Simulation summary

Task: estimate the r²SCAN result for Ga substituting for B in PtB (R-3m) (1 in 14).
Answer: substitution energy 0.57 eV

Q: What does PET-OMat-S (machine-learned potential) give for Cu_Mg in monoclinic MgCd₂HgTe₄ (Pm) (1 out of 4)?
A: The substitution energy is 1.82 eV.